Calculated properties

α-cristobalite SiO2(101) with 4.9 single silanols per nm², band of the O-H stretch of hydrogen-bonded OH bonded to Si (one mode per cell) at the reacting site after the step O-SiMe3* + HfCl4 → O-HfCl3* + SiMe3Cl (earlier: SiMe3(NMe2) binds at O-H and loses NMe2 as HNMe2), 1.6 nm² cell / rev-vdW-DF2 (remark: such values missed their lab check in r2SCAN+rVV10; the product may have lower forms) / harmonic wavenumber: 3488 cm-1
bare Ru(0001) surface, band of the C-H stretch of CH3 bonded to N (the 3rd highest in wavenumber of 3 such; one mode per cell) at the reacting site after the step SiMe3* → SiMe2* + Me* (earlier: SiMe3(NMe2) dissociates at its bond to NMe2), computational cell 1.0 nm² in area / PBEsol (remark: such values missed their lab check in r2SCAN+rVV10; the product may have lower forms) / harmonic wavenumber: 2624 cm-1